{"compound": "monoclinic Sn3Cr4AsP8O32", "space_group": "Cm", "method": "r²SCAN+U", "remark": "the magnetic order is undecided", "net magnetic moment μ [μB/atom]": 0.3}